Relaxed structures from a DFT study of interstitial F at the As core of the 90° Shockley partial in GaAs (F-43m)

They can include metastable forms and reference structures, such as a clean host or a free molecule. Learned potentials proposed many of the starting structures, and made any amorphous part.

The defect in the dipole's cell (As288FGa288, charge -3), relaxed in r2SCAN:
577
Lattice="19.6274 -19.6999 0.0151 21.968 19.6999 -0.0305 0 0 16.0337" pbc="T T T"
As 20.456 -16.829 0.02
Ga 22.74 -15.995 0.016
As 15.682 -13.543 0.01
As 22.639 -13.538 0.009
Ga 18.002 -12.718 0.012
As 10.972 -10.275 0.012
As 17.962 -10.258 0.008
Ga 20.282 -9.44 0.006
As 20.301 -6.986 0.009
Ga 22.617 -6.161 0.004
Ga 8.587 -6.124 0.01
Ga 15.684 -6.145 0.001
Ga 29.513 -6.148 -0.002
As 8.494 -3.665 0.015
As 15.805 -3.688 -0.003
As 22.706 -3.711 0.013
Ga 3.809 -2.881 0.015
Ga 18.163 -2.871 0.005
Ga 25.019 -2.88 -0.005
As 18.501 -0.426 0.006
As 25.247 -0.435 0.024
Ga 1.151 0.412 0.048
Ga 20.823 0.414 -0.002
As 28.12 2.787 -0.013
As 35.452 2.804 0.005
As 21.149 2.862 -0.003
Ga 30.533 3.541 0.011
Ga 23.495 3.679 -0.009
Ga 37.759 3.697 -0.006
Ga 16.655 3.76 -0.004
As 23.596 6.141 -0.009
As 30.596 6.05 -0.014
As 16.717 6.199 -0.011
Ga 25.93 6.949 -0.014
Ga 32.926 6.924 -0.014
Ga 19.018 6.991 -0.01
As 19.024 9.44 -0.013
As 25.952 9.415 -0.015
Ga 21.328 10.249 -0.014
Ga 28.279 10.232 -0.018
As 14.382 12.684 -0.019
As 21.279 12.706 -0.019
As 28.244 12.704 -0.021
Ga 23.585 13.52 -0.018
As 23.475 15.979 -0.02
Ga 31.894 -2.944 0.071
As 3.479 -0.425 0.092
Ga 7.912 0.395 0.059
Ga 13.881 0.625 0.271
As 32.559 -0.615 0.839
Ga 11.641 0.616 1.303
Ga 12.166 -6.053 1.94
As 12.225 -3.57 1.851
As 34.798 -0.625 1.856
As 28.652 -0.456 1.883
As 10.978 2.938 1.895
Ga 8.712 7.017 1.941
As 17.002 -16.824 2.013
Ga 19.3 -15.99 2.018
As 19.18 -13.537 2.011
As 26.056 -13.507 1.987
Ga 14.467 -12.757 2.013
Ga 21.484 -12.715 2.009
As 14.459 -10.271 2.006
As 21.44 -10.262 2.006
As 28.308 -10.256 1.982
Ga 30.616 -9.496 1.985
Ga 9.812 -9.399 2.016
Ga 16.792 -9.44 2.013
Ga 23.743 -9.429 2.004
As 30.6 -7.077 1.982
As 16.821 -6.971 2.02
As 23.76 -6.982 2.003
As 9.82 -6.904 2.009
Ga 19.157 -6.158 2.015
Ga 26.068 -6.165 1.991
As 5.023 -3.687 2.026
As 19.266 -3.699 2.026
As 26.143 -3.717 1.986
Ga 35.106 -3.061 2.011
Ga 21.602 -2.869 2.018
Ga 28.455 -2.918 1.982
Ga 14.666 -2.808 1.981
As 21.867 -0.417 2.038
Ga 17.488 0.414 2.042
Ga 24.2 0.416 2.032
Ga 39.299 0.42 1.995
As 4.254 2.866 2.003
As 17.729 2.873 2.005
As 24.623 2.857 2.01
Ga 34.138 3.542 1.991
Ga 20.044 3.69 2.016
Ga 27.004 3.659 1.992
Ga 6.504 3.754 1.961
Ga 13.223 3.826 1.966
As 27.088 6.129 2.001
As 34.1 6.054 1.986
As 13.28 6.243 1.993
As 20.14 6.151 2.002
Ga 29.438 6.924 1.996
Ga 15.581 7.006 1.993
Ga 22.46 6.961 2.007
As 15.574 9.444 1.99
As 22.479 9.425 1.998
As 29.463 9.416 1.99
Ga 17.87 10.249 1.993
Ga 24.798 10.239 2
As 17.821 12.695 1.989
As 24.762 12.706 1.994
Ga 20.11 13.517 1.987
Ga 27.078 13.548 1.992
As 19.995 15.97 1.979
Ga 22.279 16.802 1.98
As 21.983 19.264 1.996
Ga 32.891 -6.304 2.054
As 32.848 -3.892 2.106
Ga 7.34 -2.799 2.063
As 15.197 -0.398 2.062
Ga 4.667 0.417 2.078
As 31.677 2.764 2.061
As 7.045 -0.343 2.208
Ga 30.917 0.395 2.286
As 11.746 -0.36 3.63
Ga 11.18 -2.749 3.911
As 38.127 -0.432 3.949
Ga 27.62 0.384 3.898
Ga 9.866 3.804 3.925
As 9.854 6.234 3.938
As 20.454 -16.832 4.021
Ga 22.742 -16 4.022
As 15.69 -13.542 4.009
As 22.627 -13.55 4.013
Ga 18.008 -12.719 4.012
Ga 24.916 -12.723 4.005
As 10.981 -10.261 4.015
As 17.972 -10.26 4.011
As 24.864 -10.28 4.005
Ga 27.158 -9.475 3.991
Ga 13.301 -9.388 4
Ga 20.29 -9.44 4.009
As 20.316 -6.985 4.009
As 27.141 -7.048 3.998
As 13.312 -6.899 3.98
Ga 29.452 -6.334 3.983
Ga 22.631 -6.152 4.005
Ga 15.666 -6.109 4.021
Ga 8.666 -6.01 4.021
As 29.426 -3.929 3.972
As 36.226 -3.771 4.043
As 22.736 -3.701 4.008
As 15.751 -3.643 4.034
As 8.692 -3.501 4.029
Ga 3.781 -2.891 4.018
Ga 18.131 -2.85 4.028
Ga 25.061 -2.88 3.994
As 3.452 -0.432 4.024
As 25.307 -0.426 4.03
Ga 1.133 0.41 4.013
Ga 14.043 0.4 4.047
Ga 35.762 0.408 3.956
As 28.165 2.809 4.004
As 14.291 2.875 3.956
As 21.171 2.862 4.026
As 35.446 2.854 3.974
As 7.583 2.995 3.99
Ga 16.59 3.69 4
Ga 23.527 3.668 4.045
Ga 37.771 3.699 3.971
As 16.687 6.148 3.997
As 23.614 6.138 4.018
As 30.599 6.112 4.031
Ga 25.955 6.94 4.028
Ga 32.946 6.944 3.992
Ga 12.144 7.024 3.994
Ga 18.991 6.965 4.004
As 12.13 9.446 3.993
As 19.009 9.421 4
As 25.98 9.422 4.008
Ga 14.437 10.21 4.014
Ga 21.313 10.241 4
Ga 28.305 10.277 3.998
As 14.409 12.635 4.037
As 21.267 12.699 3.995
As 28.305 12.767 3.991
Ga 16.68 13.484 4.011
Ga 23.571 13.517 3.993
As 23.452 15.974 3.989
Ga 18.844 16.808 3.986
Ga 31.657 -3.069 4.084
As 18.479 -0.406 4.101
Ga 20.827 0.412 4.081
Ga 30.574 3.633 4.053
Ga 8.079 0.607 4.295
As 31.099 -0.675 4.471
Ga 10.313 0.603 5.333
As 28.896 -0.662 5.698
As 10.949 2.926 5.907
As 16.981 -16.822 6.014
Ga 19.287 -15.999 6.02
As 19.173 -13.542 6.02
As 26.05 -13.508 6.024
Ga 14.528 -12.69 6.013
Ga 21.477 -12.725 6.018
As 21.43 -10.271 6.016
As 28.306 -10.262 5.995
As 14.492 -10.223 6
Ga 30.61 -9.477 6.012
Ga 9.819 -9.395 6.02
Ga 16.82 -9.418 6.013
Ga 23.731 -9.444 6.007
As 30.585 -7.057 6.015
As 16.845 -6.96 6.008
As 23.74 -7 6.011
As 9.821 -6.903 6.023
Ga 32.871 -6.252 6.039
Ga 19.178 -6.151 6.014
Ga 26.043 -6.193 6.004
Ga 12.165 -6.05 6.003
As 26.072 -3.755 6.02
As 4.998 -3.714 6.013
As 19.293 -3.699 6.01
As 12.212 -3.564 6.004
Ga 28.383 -3.059 5.972
Ga 21.631 -2.868 6.021
Ga 35.029 -2.922 6.011
Ga 7.301 -2.819 6.013
As 34.781 -0.453 5.977
As 21.99 -0.431 6.042
Ga 39.257 0.417 5.974
As 24.681 2.813 6.046
As 4.243 2.87 6.016
As 17.698 2.869 6.015
As 31.961 2.863 5.994
Ga 13.239 3.723 5.97
Ga 20.027 3.681 6.019
Ga 34.273 3.715 5.993
Ga 6.506 3.754 6.019
As 20.131 6.145 6.01
As 27.121 6.076 6.037
As 13.262 6.173 5.987
As 34.181 6.177 5.993
Ga 29.446 6.95 6.036
Ga 8.714 7.006 5.958
Ga 15.562 6.967 6.005
Ga 22.451 6.96 6.013
As 15.575 9.407 6.014
As 22.474 9.422 6.004
As 29.464 9.433 6.011
Ga 17.866 10.238 6.008
Ga 24.793 10.235 6.005
As 17.826 12.687 6.014
As 24.752 12.698 5.996
Ga 20.11 13.529 5.999
Ga 27.067 13.529 5.992
As 20 15.987 5.997
Ga 22.284 16.818 5.995
As 21.986 19.28 5.989
As 32.802 -3.82 6.073
Ga 14.62 -2.777 6.06
As 6.756 -0.408 6.096
Ga 4.479 0.406 6.058
Ga 17.292 0.425 6.087
Ga 32.513 0.452 6.052
Ga 27.078 3.575 6.056
As 14.901 -0.326 6.204
Ga 24.364 0.34 6.152
As 10.2 -0.388 7.639
Ga 10.803 -2.778 7.914
Ga 9.879 3.778 7.925
As 20.441 -16.831 8.031
Ga 22.729 -16.002 8.029
As 15.703 -13.516 8.023
As 22.627 -13.547 8.024
Ga 18.016 -12.705 8.026
Ga 24.907 -12.687 8.015
As 24.866 -10.251 8.015
As 10.999 -10.225 8.028
As 17.972 -10.246 8.024
Ga 13.328 -9.396 8.009
Ga 20.288 -9.435 8.022
Ga 27.167 -9.45 8
As 20.308 -6.982 8.024
As 27.155 -7.019 8.012
As 13.352 -6.928 7.987
Ga 22.624 -6.162 8.022
Ga 29.457 -6.245 8.017
Ga 8.59 -6.124 8.031
Ga 15.699 -6.129 8.016
As 29.44 -3.825 8.021
As 8.495 -3.666 8.033
As 15.816 -3.676 8.012
As 22.722 -3.718 8.023
As 36.183 -3.725 8.018
Ga 3.811 -2.876 8.031
Ga 18.176 -2.864 8.021
Ga 31.673 -2.91 8.041
Ga 25.013 -2.814 8.024
As 25.659 -0.48 8.027
As 18.515 -0.421 8.019
As 31.538 -0.443 7.998
As 38.179 -0.416 7.994
Ga 29.173 0.339 7.993
Ga 1.129 0.411 8.047
Ga 20.849 0.401 8.015
Ga 35.849 0.431 7.997
As 28.433 2.743 8.006
As 7.637 2.878 8
As 21.167 2.856 8.017
As 35.474 2.886 8.001
As 14.363 3.006 8.008
Ga 30.758 3.643 8.034
Ga 23.524 3.669 8.024
Ga 37.781 3.721 7.994
Ga 16.647 3.759 8.018
As 23.605 6.134 8.015
As 30.68 6.12 8.017
As 9.846 6.211 7.959
As 16.714 6.195 8.015
Ga 25.946 6.928 8.019
Ga 12.142 6.998 7.988
Ga 19.012 6.993 8.012
Ga 32.992 6.995 8.006
As 12.128 9.429 7.997
As 19.024 9.441 8.011
As 25.96 9.401 8.01
Ga 14.426 10.226 8.01
Ga 28.282 10.234 8.021
Ga 21.325 10.259 8.006
As 14.388 12.661 8.022
As 21.28 12.715 8.002
As 28.247 12.705 8.006
Ga 16.658 13.521 8.003
Ga 23.584 13.531 8.001
As 23.476 15.988 7.996
Ga 18.821 16.821 7.993
As 3.466 -0.422 8.1
Ga 7.912 0.396 8.075
Ga 13.871 0.627 8.29
Ga 11.635 0.618 9.324
As 12.226 -3.569 9.869
Ga 24.339 0.332 9.905
As 10.973 2.941 9.914
As 16.991 -16.811 10.033
Ga 19.291 -15.99 10.036
As 19.178 -13.536 10.031
As 26.055 -13.504 10.005
Ga 14.53 -12.687 10.034
Ga 21.48 -12.721 10.028
As 21.432 -10.27 10.026
As 14.492 -10.22 10.024
As 28.307 -10.247 10.002
Ga 30.614 -9.466 10.014
Ga 9.818 -9.401 10.042
Ga 16.818 -9.409 10.032
Ga 23.731 -9.446 10.026
As 23.739 -7.005 10.027
As 30.586 -7.042 10.024
As 9.822 -6.906 10.03
As 16.837 -6.948 10.037
Ga 26.039 -6.197 10.026
Ga 32.863 -6.203 10.023
Ga 12.168 -6.052 9.959
Ga 19.172 -6.145 10.031
As 26.064 -3.767 10.015
As 32.783 -3.772 10.034
As 5.024 -3.682 10.043
As 19.282 -3.69 10.04
Ga 21.621 -2.863 10.025
Ga 35.024 -2.896 10.021
Ga 14.668 -2.808 9.996
As 21.945 -0.424 10.02
As 34.79 -0.433 10.015
Ga 32.459 0.346 10.029
Ga 17.483 0.411 10.047
Ga 39.291 0.432 9.995
As 24.692 2.802 9.995
As 31.994 2.801 10.023
As 4.248 2.869 10.019
As 17.725 2.87 10.018
Ga 27.109 3.544 9.995
Ga 20.039 3.688 10.017
Ga 34.279 3.713 10.021
Ga 6.501 3.757 9.978
Ga 13.217 3.83 9.984
As 20.138 6.148 10.013
As 27.133 6.052 9.992
As 13.275 6.249 10.012
As 34.184 6.175 10.01
Ga 29.475 6.885 10.037
Ga 8.712 7.025 9.961
Ga 15.577 7.005 10.016
Ga 22.455 6.966 10.013
As 15.574 9.443 10.017
As 22.479 9.429 10.009
As 29.476 9.391 10.018
Ga 24.798 10.246 10.009
Ga 17.866 10.259 10.009
As 17.819 12.708 10.003
As 24.763 12.713 10.006
Ga 20.107 13.531 10.001
Ga 27.079 13.554 10.012
As 19.995 15.985 9.991
Ga 22.278 16.812 9.993
As 21.977 19.271 10.002
Ga 28.368 -3.05 10.067
Ga 7.341 -2.797 10.081
As 15.193 -0.399 10.074
Ga 4.662 0.42 10.087
As 28.855 -0.665 10.239
As 7.042 -0.341 10.223
As 30.896 -0.494 11.639
As 11.746 -0.362 11.649
Ga 11.179 -2.751 11.929
Ga 9.865 3.811 11.944
As 20.449 -16.828 12.04
Ga 22.739 -15.999 12.041
As 15.708 -13.522 12.037
As 22.627 -13.548 12.033
Ga 18.02 -12.707 12.038
Ga 24.917 -12.72 12.025
As 10.98 -10.274 12.041
As 17.977 -10.251 12.032
As 24.866 -10.278 12.027
Ga 27.16 -9.464 12.015
Ga 13.3 -9.392 12.022
Ga 20.293 -9.437 12.032
As 20.315 -6.984 12.032
As 27.147 -7.041 12.028
As 13.311 -6.902 12
Ga 29.448 -6.281 12.047
Ga 22.627 -6.154 12.032
Ga 15.666 -6.11 12.039
Ga 8.666 -6.012 12.04
As 22.73 -3.708 12.031
As 36.209 -3.728 12.005
As 15.752 -3.644 12.049
As 8.691 -3.503 12.047
Ga 3.781 -2.886 12.033
Ga 18.134 -2.852 12.037
Ga 25.052 -2.888 12.045
Ga 31.574 -2.845 11.958
As 3.455 -0.428 12.036
As 25.298 -0.445 12.005
As 38.22 -0.412 12.008
Ga 1.138 0.415 12.019
Ga 20.834 0.407 12.035
Ga 35.905 0.454 11.972
As 28.196 2.736 12.036
As 14.291 2.874 11.97
As 21.174 2.857 12.014
As 35.48 2.89 12.026
As 7.582 3 12.007
Ga 30.647 3.414 12.025
Ga 16.589 3.689 12.013
Ga 23.533 3.659 11.991
Ga 37.788 3.721 12.017
As 30.639 5.976 12.039
As 16.687 6.147 12.015
As 23.616 6.131 12.004
As 9.855 6.242 11.957
Ga 25.958 6.932 11.987
Ga 32.945 6.925 12.017
Ga 12.145 7.037 12.013
Ga 18.991 6.964 12.013
As 19.01 9.419 12.007
As 25.982 9.417 11.999
As 12.129 9.463 12.014
Ga 21.312 10.243 12.009
Ga 14.426 10.258 12.015
Ga 28.309 10.27 12.008
As 14.388 12.695 12.011
As 21.268 12.701 12.004
As 28.305 12.763 12.007
Ga 16.667 13.524 12.003
Ga 23.571 13.52 12.005
As 23.453 15.977 12
Ga 18.841 16.823 11.995
As 29.407 -3.888 12.082
As 18.484 -0.408 12.095
Ga 14.044 0.399 12.062
Ga 27.635 0.294 12.151
Ga 8.077 0.611 12.31
Ga 10.312 0.605 13.348
As 10.951 2.927 13.922
As 19.18 -13.538 14.044
As 26.055 -13.502 14.042
Ga 14.499 -12.724 14.035
Ga 21.483 -12.719 14.041
As 14.475 -10.251 14.023
As 21.437 -10.265 14.038
As 28.315 -10.25 14.015
Ga 30.616 -9.457 14.038
Ga 9.812 -9.408 14.038
Ga 16.805 -9.433 14.033
Ga 23.738 -9.432 14.028
As 16.834 -6.973 14.028
As 23.752 -6.987 14.036
As 30.608 -7.037 14.044
As 9.818 -6.913 14.042
Ga 19.167 -6.159 14.032
Ga 26.057 -6.166 14.033
Ga 32.875 -6.171 14.019
Ga 12.161 -6.057 14.023
As 4.996 -3.713 14.028
As 19.279 -3.705 14.03
As 32.787 -3.737 13.969
As 12.212 -3.569 14.022
Ga 21.615 -2.877 14.03
Ga 35.042 -2.923 13.997
Ga 7.299 -2.818 14.029
Ga 28.402 -2.805 14.045
As 34.86 -0.457 13.955
As 21.918 -0.429 14.036
Ga 24.238 0.402 14.016
Ga 39.339 0.426 14.004
As 24.64 2.849 14.019
As 4.245 2.873 14.033
As 17.703 2.867 14.024
Ga 34.222 3.635 14.043
Ga 13.243 3.723 13.984
Ga 20.032 3.678 14.013
Ga 27.022 3.653 14.006
Ga 6.507 3.758 14.037
As 20.134 6.142 14.016
As 27.094 6.123 14.01
As 34.147 6.113 14.024
As 13.265 6.172 13.998
Ga 29.449 6.905 14.005
Ga 8.718 7.015 13.978
Ga 15.56 6.984 14.015
Ga 22.455 6.953 14.008
As 15.567 9.43 14.013
As 22.474 9.417 14.01
As 29.466 9.403 14.01
Ga 17.866 10.239 14.01
Ga 24.793 10.229 14.003
As 17.824 12.685 13.999
As 24.751 12.694 14.004
Ga 20.111 13.523 14.009
Ga 27.064 13.53 14.003
As 20.003 15.979 14
Ga 22.288 16.812 14.01
As 22.039 19.279 14.018
As 16.993 -16.821 14.053
Ga 19.294 -15.994 14.05
As 26.135 -3.732 14.051
Ga 14.62 -2.78 14.076
As 6.756 -0.406 14.111
As 28.864 -0.44 14.07
Ga 4.478 0.408 14.075
Ga 17.303 0.422 14.091
As 31.898 2.691 14.109
F 31.656 -1.078 14.196
As 14.909 -0.329 14.216
Ga 32.654 0.389 14.614
As 10.2 -0.387 15.654
Ga 10.803 -2.777 15.929
Ga 27.572 0.333 15.893
Ga 9.882 3.776 15.941
Ga 24.919 -12.67 16.034
As 24.887 -10.229 16.032
Ga 13.301 -9.429 16.028
Ga 27.191 -9.416 16.017
As 13.338 -6.953 16.005
As 27.209 -6.974 16.027
As 36.205 -3.781 15.992
As 29.569 -3.7 16.02
As 38.259 -0.438 16.009
Ga 35.949 0.359 15.956
As 7.64 2.877 16.016
As 14.37 3.004 16.022
As 9.85 6.209 15.974
Ga 12.148 6.99 16.001
As 12.137 9.417 16.006
Ga 14.424 10.245 16.014
Ga 16.674 13.482 16.002
Ga 18.835 16.794 16.004
